When cubic ordered CsI0.5Br0.5 (Fm-3m) is calculated with SevenNet-l3i5 (machine-learned potential), the longitudinal sound velocity vl (polycrystalline) is 1.866 km/s, the vt (polycrystal) is 0.881 km/s and the elastic Debye temperature θD is 82.07 K.

When Nb4CN3 (C2/m) (P-3m1 order) is calculated with PET-MAD-S 1.6 (machine-learned potential), the V/N is 10.9 Å^3/atom.

We ran PET-MAD-S 1.6 (machine-learned potential) on GaBNSb (Pmn21) and found that its V/N is 14.8 Å^3/atom.

We ran PET-OMAD-S (machine-learned potential) on tetragonal GaNbO6Ta (P42nm) (pressurized to 7.5 GPa) and found that its V/N is 10.7 Å^3/atom.

We ran DFT (PBEsol) on monoclinic ordered InGa0.5Al0.5O3 (Cm) (biaxially strained by +1% in the (001) plane) and found that its maximum distance from In to its first-shell neighbors is 2.302 Å and its ε⊥ (normal to the (001) plane) is -0.885 %.

We ran rigid-ion Morse (force field) on orthorhombic ordered Zr0.8Ti0.2O2 (Immm) and found that its lowest Γ-point phonon frequency excluding acoustic modes (imaginary reported as negative) is -94.72 cm-1.

When trigonal HfPtTe6V (P3m1) is calculated with DFT-LDA, the density of states N(E) averaged over approximately EF ± 0.2 eV is 0.514 states/eV per atom, the spin polarisation of the electronic states near the Fermi level is 50.95 % and the largest local spin magnetic moment μ_spin is 1.462 μB.

We ran DFT (r2SCAN) on MgCd2Zn3O6 (Cm) (at 15 GPa) and found that its length of lattice vector a is 12.13 Å, its cell length b is 3.236 Å, its unit-cell edge length c is 7.577 Å, its density is 6.231 g/cc, its mean nearest-neighbour (NN) spacing is 1.946 Å and its minimum first-shell distance around O is 1.900 Å.